First-principles data

MoRuN2 in P3m1, No. 156, under 15 GPa pressure
functional: r2SCAN meta-GGA
volume strain ε_V: -4.743 %

NiCu2Zn in P4/mmm, No. 123
functional: AM05
near-Fermi-level density of states (DOS, window half-width ≈ 0.2 eV): 0.280 states/eV per atom
mean Fermi speed: 6.353 10⁵ m/s

Sn6SSe3Te2 in C2/m, No. 12, lattice fixed to that of Ge6SSe3Te2
functional: r2SCAN meta-GGA
mean NN distance: 2.806 Å
average of the 6 shortest interatomic distances from the Sn site: 2.863 Å

Nb3AsP2 in Cm, No. 8, (001) in-plane biaxial strain of +4.5%
functional: DFT (PBE)
calculated band gap: 0.00 eV